Calculated properties

Formula & Space group & System & Method & Remark & Site spin magnetisation (Voronoi-cell integration) [electrons] \\
\hline
4H-SiC & P63mc & F–Cl defect pair (F_{i}–Cl_{C}), 4H polytype, charge -1, spin 1/2, on the hexagonal site of C, about C1 symmetry, nucleus: C with 4 Si at 1.87 to 1.89 Å, 4.39 Å from the atom with the most spin & r²SCAN on HSE06 geometries & - & 0.015 \\
monoclinic HfO2 & - & Zr–Lu defect pair (Zr_{Hf}–Lu_{Hf}), charge 0, spin 1/2, about C1 symmetry, nucleus: Hf with 7 O at 2.04 to 2.20 Å, 2.11 Å from the atom with the most spin & PBEsol on HSE06 geometries & - & -0.011 \\
ordered Hf0.5Zr0.5O2 & Pc & substitutional Co impurity at the Hf site (Co_{Hf}), polar orthorhombic phase, Hf and Zr in alternate (001) planes, charge +1, spin 1, about C1 symmetry, nucleus: Co with 6 O at 1.85 to 1.95 Å, part of the defect and with the most spin & DD-PBE0 on HSE06 geometries & a lower, rearranged state exists; the ground state is unsure & 1.074 \\
tetragonal HfSiO4 & I41/amd & substitutional vanadium impurity at the Hf site, charge -2, spin 3/2, about C2v symmetry, nucleus: O with 1 Si at 1.60 Å, 1 V at 2.12 Å and 1 Hf at 2.16 Å, 2.12 Å from the atom with the most spin, mean of 2 alike & r²SCAN on HSE06 geometries & - & 0.032 \\